Within PBEsol, trigonal Sc5AlN6 [P3m1] (using the In5AlN6 cell parameters) is found to have a mean nearest-neighbour (NN) spacing of 2.082 Å and a ⟨d⟩ from the Sc site to its 4 NNs of 2.136 Å.